Simulation summary

compound  system  functional  remark  standard electrode potential vs SHE [V]
aqueous half-reaction [Ru(NH3)(H2O)5]⁴⁺ + e⁻ ⇌ [Ru(NH3)(H2O)5]³⁺  -  ωB97M-V/C-PCM//B3LYP-D4 with no outer waters and a literature proton hydration energy  the same calculation in ωB97M-V/SMD missed its lab check  4.10
aqueous one-electron redox couple [WO(OH)2(H2O)3]⁺, H⁺/[W(OH)3(H2O)3]⁺  -  r2SCAN-D4/SMD//B3LYP-D4 with no outer waters  the same calculation in ωB97M-V/SMD missed its lab check; the method's mean absolute error on like measurements is 0.26 V  -0.90
aqueous half-reaction [MoOCl(OH)2(H2O)2] + H⁺ + e⁻ ⇌ [MoCl(OH)3(H2O)2]  -  r2SCAN-D4/SMD//B3LYP-D4 with 12 explicit outer waters  the method's mean absolute error on like measurements is 0.30 V  -0.41
aqueous half-reaction [Cu(OH)(H2O)5]⁺ + e⁻ ⇌ [Cu(OH)(H2O)] + 4 H2O  -  PBE0-D3(BJ)/SMD//B3LYP-D4 with 12 explicit outer waters  the method's mean absolute error on like measurements is 0.19 V  0.25
aqueous half-reaction [Au(OH)2(H2O)2]⁺ + 2 H⁺ + 2 e⁻ ⇌ [Au(H2O)2]⁺ + 2 H2O  -  PBE0-D3(BJ)/SMD//B3LYP-D4 with no outer waters  the same calculation in ωB97M-V/SMD missed its lab check; the method's mean absolute error on like measurements is 0.38 V  1.42
the aqueous half-reaction [SbF2(OH)4]⁻ + 2 H⁺ + 2 e⁻ ⇌ [SbF2(OH)2]⁻ + 2 H2O  -  DLPNO-CCSD(T)/CBS//B3LYP-D4 plus ωB97M-V/SMD solvation with no outer waters  the same calculation in ωB97M-V/SMD missed its lab check; the method's mean absolute error on like measurements is 0.29 V  0.46
aqueous half-reaction [Cu(SO4)2(H2O)4]²⁻ + e⁻ ⇌ [Cu(SO4)2]³⁻ + 4 H2O  ligand, in any protonation state: sulfate  PBE0-D3(BJ)/SMD//B3LYP-D4 with no outer waters and a literature proton hydration energy  the same calculation in ωB97M-V/SMD missed its lab check; the method's mean absolute error on like measurements is 0.38 V  -0.01
the aqueous half-reaction [Co(C3H2O4)(H2O)4]⁺ + e⁻ ⇌ [Co(C3H2O4)(H2O)4]  ligand, in any protonation state: malonate  ωB97M-V/C-PCM//B3LYP-D4 with no outer waters and a literature proton hydration energy  the same calculation in ωB97M-V/SMD missed its lab check  1.98